Calculated properties

- BaBiS2F (P4/nmm), (100) surface, 10.3 Å film: HISS electron affinity χ 4.6 eV